DFT results

Task: estimate the rev-vdW-DF2 result for monoclinic TeSe$_{2}$ (space group C2) (-2.25% (010) biaxial strain).
Answer: atomic volume 27.3 Å^3/atom

Q: What does r²SCAN give for cubic MgScPtAu (space group F$\bar{4}$3m)?
A: The atomic volume is 17.5 Å^3/atom.

Q: What does SevenNet-0 (machine-learned potential) give for BaMn2PAs (space group I4mm)?
A: The atomic volume is 19.6 Å^3/atom.

Q: What does r²SCAN give for MgCd3SeTe2S (space group Pm)?
A: The atomic volume is 30.5 Å^3/atom.